- 4H-silicon carbide, (P_Si + Sc_Si) complex, 4H polytype, charge +1, spin 1/2, on the quasi-cubic site of Si and the quasi-cubic site of Si, about C1 symmetry, nucleus: Si with 4 C at 1.86 to 1.90 Å, 1.88 Å from the atom with the most spin: DD-PBE0 on HSE06 geometries (remark: the isotropic part lacks core polarization) isotropic ²⁹Si hyperfine coupling a 23.3 MHz, axial ²⁹Si hyperfine coupling b (A∥ = a + 2b) -0.50 MHz